{"compound": "BeZn₄Te₅", "space_group": "No. 82", "method": "DFT-LDA", "average volume per atom [Å³/atom]": 26}